DFT results

According to r2SCAN meta-GGA, NbRu₆Si₄W (I4/mmm) (uniaxially strained by -0.5% along [001]) has an atomic volume of 13.2 Å³ per atom.